Simulation summary

Formula	Space group	Case	Theory	Calculated band gap [eV]
tetragonal MnPd8	I4/mmm	spins alternating (001) planes	HSE06 hybrid DFT	0.00